Relaxed structures from a DFT study of CCO adsorbed on Rh(211) precovered with 3.7 CHC per nm²

They can include metastable forms and reference structures, such as a clean host or a free molecule. Learned potentials proposed many of the starting structures, and made any amorphous part.

A slab (C10H4ORh72), relaxed in rev-vdW-DF2 with the first 36 atoms held:
87
Lattice="10.4379 0 0 -2.0876 10.227 0 0 0 25" pbc="T T F"
Rh 9.394 0.852 6
Rh 7.307 2.557 6
Rh 5.219 4.261 6
Rh 3.131 5.966 6
Rh 1.044 7.67 6
Rh -1.044 9.375 6
Rh 3.479 0 6.778
Rh 1.392 1.704 6.778
Rh -0.696 3.409 6.778
Rh 7.654 5.114 6.778
Rh 5.567 6.818 6.778
Rh 3.479 8.523 6.778
Rh 5.915 0.852 7.556
Rh 3.827 2.557 7.556
Rh 1.74 4.261 7.556
Rh -0.348 5.966 7.556
Rh 8.002 7.67 7.556
Rh 5.915 9.375 7.556
Rh 0 0 8.334
Rh 8.35 1.704 8.334
Rh 6.263 3.409 8.334
Rh 4.175 5.114 8.334
Rh 2.088 6.818 8.334
Rh 0 8.523 8.334
Rh 2.436 0.852 9.112
Rh 0.348 2.557 9.112
Rh 8.698 4.261 9.112
Rh 6.611 5.966 9.112
Rh 4.523 7.67 9.112
Rh 2.436 9.375 9.112
Rh 6.959 0 9.89
Rh 4.871 1.704 9.89
Rh 2.783 3.409 9.89
Rh 0.696 5.114 9.89
Rh -1.392 6.818 9.89
Rh 6.959 8.523 9.89
Rh 9.383 0.838 10.6
Rh 7.31 2.552 10.61
Rh 5.216 4.264 10.606
Rh 3.116 5.947 10.598
Rh 1.047 7.668 10.606
Rh -1.049 9.377 10.61
Rh 1.381 1.691 11.423
Rh 9.731 3.396 11.423
Rh 7.644 5.106 11.43
Rh 5.551 6.806 11.44
Rh 3.47 8.504 11.44
Rh 1.387 10.215 11.43
Rh 5.9 0.831 12.201
Rh 3.83 2.53 12.184
Rh 1.743 4.265 12.189
Rh -0.374 5.963 12.184
Rh 7.984 7.652 12.201
Rh 5.928 9.39 12.17
Rh 10.404 0.008 12.995
Rh 8.365 1.672 12.995
Rh 6.27 3.405 13.038
Rh 4.146 5.109 12.974
Rh 2.089 6.788 12.974
Rh -0.005 8.529 13.038
Rh 0.365 2.578 13.739
Rh 4.5 7.642 13.814
Rh 2.377 0.855 13.867
Rh 8.712 4.205 13.867
Rh 6.577 5.929 13.859
Rh 2.406 9.335 13.859
C 7.564 2.719 14.505
Rh 2.786 3.37 14.467
C 5.31 4.537 14.494
Rh 0.658 5.108 14.467
C 1.295 7.815 14.494
C -0.936 9.659 14.505
Rh 6.917 0.04 14.57
Rh 4.917 1.778 14.633
Rh -1.329 6.878 14.633
Rh 7.006 8.489 14.57
C 6.858 1.906 15.425
C 4.585 3.723 15.392
C 0.643 6.942 15.392
C -1.591 8.805 15.426
C 5.28 8.597 15.511
C 4.434 7.564 15.926
H 6.963 2.01 16.516
H 4.585 3.888 16.481
H 0.805 6.974 16.481
H -1.511 8.929 16.516
O 3.89 6.899 16.748

A slab (C10H4ORh72), relaxed in rev-vdW-DF2 with the first 36 atoms held:
87
Lattice="10.4379 0 0 -2.0876 10.227 0 0 0 25" pbc="T T F"
Rh 9.394 0.852 6
Rh 7.307 2.557 6
Rh 5.219 4.261 6
Rh 3.131 5.966 6
Rh 1.044 7.67 6
Rh -1.044 9.375 6
Rh 3.479 0 6.778
Rh 1.392 1.704 6.778
Rh -0.696 3.409 6.778
Rh 7.654 5.114 6.778
Rh 5.567 6.818 6.778
Rh 3.479 8.523 6.778
Rh 5.915 0.852 7.556
Rh 3.827 2.557 7.556
Rh 1.74 4.261 7.556
Rh -0.348 5.966 7.556
Rh 8.002 7.67 7.556
Rh 5.915 9.375 7.556
Rh 0 0 8.334
Rh 8.35 1.704 8.334
Rh 6.263 3.409 8.334
Rh 4.175 5.114 8.334
Rh 2.088 6.818 8.334
Rh 0 8.523 8.334
Rh 2.436 0.852 9.112
Rh 0.348 2.557 9.112
Rh 8.698 4.261 9.112
Rh 6.611 5.966 9.112
Rh 4.523 7.67 9.112
Rh 2.436 9.375 9.112
Rh 6.959 0 9.89
Rh 4.871 1.704 9.89
Rh 2.783 3.409 9.89
Rh 0.696 5.114 9.89
Rh -1.392 6.818 9.89
Rh 6.959 8.523 9.89
Rh 9.391 0.855 10.606
Rh 7.291 2.538 10.598
Rh 5.222 4.259 10.606
Rh 3.126 5.968 10.61
Rh 1.032 7.656 10.6
Rh -1.041 9.37 10.61
Rh 1.381 1.697 11.43
Rh 9.726 3.397 11.44
Rh 7.645 5.095 11.44
Rh 5.562 6.806 11.43
Rh 3.469 8.509 11.423
Rh 1.38 10.214 11.423
Rh 5.918 0.856 12.189
Rh 3.801 2.554 12.184
Rh 1.721 4.243 12.201
Rh -0.335 5.981 12.17
Rh 7.988 7.649 12.201
Rh 5.917 9.349 12.184
Rh 8.321 1.7 12.974
Rh 6.263 3.379 12.974
Rh 4.169 5.12 13.038
Rh 2.053 6.826 12.995
Rh 0.014 8.49 12.995
Rh -2.081 10.223 13.038
Rh 2.452 9.396 13.738
Rh 8.675 4.233 13.813
Rh 2.449 0.796 13.867
Rh 0.314 2.52 13.859
Rh 6.58 5.926 13.859
Rh 4.464 7.673 13.867
C 9.485 1.128 14.494
Rh 4.832 1.699 14.467
C 5.47 4.406 14.494
C 3.238 6.25 14.505
C -0.787 9.537 14.505
Rh 4.873 10.189 14.467
Rh 2.846 3.469 14.633
Rh 0.743 5.08 14.569
Rh 9.004 6.859 14.569
Rh 7.004 8.596 14.633
C 8.76 0.313 15.392
C 4.816 3.533 15.392
C 2.583 5.396 15.426
C -1.493 8.724 15.426
C -0.983 5.189 15.51
C 8.606 4.157 15.925
H 8.761 0.477 16.481
H 4.977 3.567 16.481
H 2.663 5.52 16.516
H -1.387 8.828 16.516
O 8.06 3.495 16.747

A slab (C10H4ORh72), relaxed in rev-vdW-DF2 with the first 36 atoms held:
87
Lattice="10.4379 0 0 -2.0876 10.227 0 0 0 25" pbc="T T F"
Rh 9.394 0.852 6
Rh 7.307 2.557 6
Rh 5.219 4.261 6
Rh 3.131 5.966 6
Rh 1.044 7.67 6
Rh -1.044 9.375 6
Rh 3.479 0 6.778
Rh 1.392 1.704 6.778
Rh -0.696 3.409 6.778
Rh 7.654 5.114 6.778
Rh 5.567 6.818 6.778
Rh 3.479 8.523 6.778
Rh 5.915 0.852 7.556
Rh 3.827 2.557 7.556
Rh 1.74 4.261 7.556
Rh -0.348 5.966 7.556
Rh 8.002 7.67 7.556
Rh 5.915 9.375 7.556
Rh 0 0 8.334
Rh 8.35 1.704 8.334
Rh 6.263 3.409 8.334
Rh 4.175 5.114 8.334
Rh 2.088 6.818 8.334
Rh 0 8.523 8.334
Rh 2.436 0.852 9.112
Rh 0.348 2.557 9.112
Rh 8.698 4.261 9.112
Rh 6.611 5.966 9.112
Rh 4.523 7.67 9.112
Rh 2.436 9.375 9.112
Rh 6.959 0 9.89
Rh 4.871 1.704 9.89
Rh 2.783 3.409 9.89
Rh 0.696 5.114 9.89
Rh -1.392 6.818 9.89
Rh 6.959 8.523 9.89
Rh 9.387 0.855 10.614
Rh 7.293 2.539 10.605
Rh 5.225 4.258 10.611
Rh 3.13 5.97 10.606
Rh 1.029 7.651 10.598
Rh -1.04 9.373 10.605
Rh 1.384 1.694 11.431
Rh 9.731 3.395 11.424
Rh 7.644 5.099 11.423
Rh 5.558 6.811 11.428
Rh 3.467 8.515 11.437
Rh 1.382 10.215 11.433
Rh 5.923 0.861 12.172
Rh 3.806 2.542 12.193
Rh 1.742 4.239 12.184
Rh -0.342 5.97 12.188
Rh 7.981 7.668 12.185
Rh 5.906 9.352 12.208
Rh 0 0.005 13.038
Rh 8.309 1.705 13.006
Rh 6.271 3.368 12.999
Rh 4.18 5.111 13.038
Rh 2.062 6.823 12.978
Rh 0.01 8.496 12.978
Rh 8.716 4.28 13.736
Rh 2.422 9.355 13.787
Rh 2.403 0.812 13.862
Rh 0.287 2.56 13.867
Rh 6.628 5.908 13.865
Rh 4.494 7.629 13.852
C 9.506 1.129 14.507
C 5.476 4.427 14.505
Rh 0.698 5.077 14.468
C 3.222 6.246 14.5
Rh 9.015 6.808 14.467
C -0.789 9.518 14.497
Rh 4.824 1.748 14.563
Rh 2.826 3.481 14.636
Rh 7.029 8.57 14.632
Rh 4.919 10.2 14.592
C 5.115 0 15.434
C 8.87 0.268 15.43
C 4.768 3.613 15.419
C 2.499 5.425 15.393
C -1.442 8.641 15.392
H 8.96 0.377 16.52
H 4.881 3.7 16.511
H 2.512 5.572 16.485
H -1.3 8.685 16.483
C 3.921 9.951 16.461
O 4.233 9.738 17.587

A slab (C10H4ORh72), relaxed in rev-vdW-DF2 with the first 36 atoms held:
87
Lattice="10.4379 0 0 -2.0876 10.227 0 0 0 25" pbc="T T F"
Rh 9.394 0.852 6
Rh 7.307 2.557 6
Rh 5.219 4.261 6
Rh 3.131 5.966 6
Rh 1.044 7.67 6
Rh -1.044 9.375 6
Rh 3.479 0 6.778
Rh 1.392 1.704 6.778
Rh -0.696 3.409 6.778
Rh 7.654 5.114 6.778
Rh 5.567 6.818 6.778
Rh 3.479 8.523 6.778
Rh 5.915 0.852 7.556
Rh 3.827 2.557 7.556
Rh 1.74 4.261 7.556
Rh -0.348 5.966 7.556
Rh 8.002 7.67 7.556
Rh 5.915 9.375 7.556
Rh 0 0 8.334
Rh 8.35 1.704 8.334
Rh 6.263 3.409 8.334
Rh 4.175 5.114 8.334
Rh 2.088 6.818 8.334
Rh 0 8.523 8.334
Rh 2.436 0.852 9.112
Rh 0.348 2.557 9.112
Rh 8.698 4.261 9.112
Rh 6.611 5.966 9.112
Rh 4.523 7.67 9.112
Rh 2.436 9.375 9.112
Rh 6.959 0 9.89
Rh 4.871 1.704 9.89
Rh 2.783 3.409 9.89
Rh 0.696 5.114 9.89
Rh -1.392 6.818 9.89
Rh 6.959 8.523 9.89
Rh 9.382 0.843 10.641
Rh 7.299 2.549 10.613
Rh 5.214 4.253 10.631
Rh 3.124 5.958 10.602
Rh 1.039 7.662 10.634
Rh -1.05 9.364 10.611
Rh 1.38 1.696 11.408
Rh 9.729 3.404 11.413
Rh 7.636 5.106 11.438
Rh 5.563 6.803 11.434
Rh 3.475 8.516 11.435
Rh 1.388 10.21 11.428
Rh 5.928 0.858 12.191
Rh 3.818 2.539 12.172
Rh 1.737 4.271 12.186
Rh -0.364 5.97 12.198
Rh 8.013 7.685 12.189
Rh 5.913 9.361 12.216
Rh 8.32 1.721 13.025
Rh 6.274 3.373 13.026
Rh 4.143 5.124 12.996
Rh 2.116 6.801 13.003
Rh -0.014 8.544 13.027
Rh -2.061 10.213 13.005
Rh 2.418 0.882 13.718
Rh 8.725 4.265 13.729
Rh 4.544 7.674 13.723
Rh 0.312 2.525 13.832
Rh 2.386 9.302 13.946
Rh 6.525 5.855 13.973
C 9.582 1.074 14.498
Rh 2.753 3.379 14.481
C 5.303 4.399 14.502
Rh 0.674 5.094 14.48
C 1.203 7.814 14.508
Rh 4.82 1.739 14.574
Rh -1.315 6.835 14.614
Rh 7.011 8.582 14.605
Rh 4.945 10.224 14.619
C 8.943 0.258 15.442
C 4.576 3.636 15.419
C 0.608 6.941 15.427
C 5.174 0.051 15.522
C 7.24 6.71 15.521
C 7.962 7.576 16.24
H 9.039 0.387 16.527
H 4.616 3.765 16.51
H 0.769 6.996 16.512
C 4.022 10.081 16.525
H 8.191 7.877 17.257
O 4.389 9.955 17.649

A slab (C8H4Rh72), relaxed in rev-vdW-DF2 with the first 36 atoms held:
84
Lattice="10.4379 0 0 -2.0876 10.227 0 0 0 25" pbc="T T F"
Rh 9.394 0.852 6
Rh 7.307 2.557 6
Rh 5.219 4.261 6
Rh 3.131 5.966 6
Rh 1.044 7.67 6
Rh -1.044 9.375 6
Rh 3.479 0 6.778
Rh 1.392 1.704 6.778
Rh -0.696 3.409 6.778
Rh 7.654 5.114 6.778
Rh 5.567 6.818 6.778
Rh 3.479 8.523 6.778
Rh 5.915 0.852 7.556
Rh 3.827 2.557 7.556
Rh 1.74 4.261 7.556
Rh -0.348 5.966 7.556
Rh 8.002 7.67 7.556
Rh 5.915 9.375 7.556
Rh 0 0 8.334
Rh 8.35 1.704 8.334
Rh 6.263 3.409 8.334
Rh 4.175 5.114 8.334
Rh 2.088 6.818 8.334
Rh 0 8.523 8.334
Rh 2.436 0.852 9.112
Rh 0.348 2.557 9.112
Rh 8.698 4.261 9.112
Rh 6.611 5.966 9.112
Rh 4.523 7.67 9.112
Rh 2.436 9.375 9.112
Rh 6.959 0 9.89
Rh 4.871 1.704 9.89
Rh 2.783 3.409 9.89
Rh 0.696 5.114 9.89
Rh -1.392 6.818 9.89
Rh 6.959 8.523 9.89
Rh 9.376 0.829 10.597
Rh 7.31 2.554 10.608
Rh 5.216 4.264 10.608
Rh 3.113 5.943 10.598
Rh 1.047 7.668 10.608
Rh -1.047 9.377 10.608
Rh 1.376 1.687 11.424
Rh 9.728 3.391 11.424
Rh 7.646 5.103 11.435
Rh 5.552 6.801 11.424
Rh 3.465 8.504 11.424
Rh 1.383 10.216 11.435
Rh 5.895 0.848 12.182
Rh 3.828 2.537 12.182
Rh 1.745 4.267 12.195
Rh -0.368 5.962 12.182
Rh 8.003 7.65 12.182
Rh 5.919 9.38 12.194
Rh 10.41 0.007 12.982
Rh 8.363 1.678 12.982
Rh 6.268 3.414 13.048
Rh 4.147 5.12 12.983
Rh 2.099 6.792 12.983
Rh 0.004 8.528 13.048
Rh 0.367 2.58 13.74
Rh 4.542 7.693 13.739
Rh 2.375 0.845 13.875
Rh 8.703 4.2 13.875
Rh 6.55 5.958 13.875
Rh 2.44 9.314 13.875
C 7.562 2.696 14.504
Rh 2.791 3.362 14.469
C 5.307 4.539 14.505
Rh 0.648 5.112 14.47
C 1.298 7.812 14.505
Rh 6.965 8.475 14.468
C -0.958 9.653 14.504
Rh 4.823 10.223 14.468
Rh 4.917 1.761 14.624
Rh -1.346 6.875 14.624
C 6.885 1.83 15.394
C 4.595 3.701 15.394
C 0.619 6.946 15.394
C -1.671 8.817 15.394
H 7.02 1.875 16.486
H 4.614 3.839 16.487
H 0.751 6.993 16.487
H -1.654 8.957 16.486
